Computed values

- α-Al₂O₃, nearest-neighbor Hf_Al–C_O pair, charge 0, spin 1/2, about C1 symmetry, nucleus: O with 4 Al at 1.86 to 1.97 Å, 2.63 Å from the atom with the most spin: r²SCAN on HSE06 geometries (remark: in a test radical the isotropic part was over 25% off the all-electron value) ¹⁷O isotropic hyperfine coupling constant -26.1 MHz, axial component of the ¹⁷O hyperfine tensor, (A∥ − A_iso)/2 -5.83 MHz
- monoclinic ZrO2 (P21/c), Os on Zr's site, charge -1, spin 1/2, about C1 symmetry, nucleus: O with 3 Zr at 2.09 to 2.15 Å, 2.74 Å from the atom with the most spin: HSE06 hybrid DFT ¹⁷O isotropic hyperfine coupling constant -29.9 MHz, axial component of the ¹⁷O hyperfine tensor, (A∥ − A_iso)/2 -6.02 MHz, ¹⁷O CQ 1.41 MHz, EFG asymmetry (Vxx − Vyy)/Vzz 0.48, spin-up minus spin-down electron count in the atom's Voronoi cell 0.045 electrons, spin-up minus spin-down s occupation in the atom's PAW sphere 0.003 electrons
- m-HfO₂, nearest-neighbor Hᵢ–Y_Hf pair, charge -1, spin 1/2, about C1 symmetry, nucleus: O with 4 Hf at 2.12 to 2.29 Å, 2.13 Å from the atom with the most spin: r²SCAN on HSE06 geometries (remark: this charge is never the stable one; in a test radical the isotropic part was over 25% off the all-electron value) ¹⁷O isotropic hyperfine coupling constant -8.07 MHz, axial component of the ¹⁷O hyperfine tensor, (A∥ − A_iso)/2 -6.82 MHz
- α-quartz SiO2 (P3221), C on O's site next to interstitial Cu, charge +2, spin 1/2, about C1 symmetry, nucleus: O with 2 Si at 1.58 to 1.64 Å, 2.81 Å from the atom with the most spin: DD-PBE0 on HSE06 geometries (remark: may be spin-contaminated) ¹⁷O isotropic hyperfine coupling constant -10.9 MHz, axial component of the ¹⁷O hyperfine tensor, (A∥ − A_iso)/2 -6.00 MHz, ¹⁷O CQ -5.40 MHz, spin-up minus spin-down electron count in the atom's Voronoi cell 0.035 electrons